Simulation summary

Q: What does transition-state theory on optB88-vdW//r2SCAN+rVV10 give for the reaction CH3S* + H* → MeSH at a full inhibitor layer of methanethiol (bound by MeSH + OH* → CH3S* + H2O; 4.5 per nm²) on amorphous Al2O3 with 7.2 OH/nm² (1.11 nm² supercell) (remark: r2SCAN+rVV10 missed its lab check on layers' densities and losses; an unconfirmed saddle; one patch of a glass that a learned potential made; the slab has a lower form; with estimated vibrations)?
A: The Arrhenius activation energy of the forward reaction (250 °C) is 0.95 eV, the log10 of the rate constant of the forward reaction in s⁻¹ (250 °C) is 4.3 and the log10 of the reverse rate constant in s⁻¹ (250 °C) is 11.5.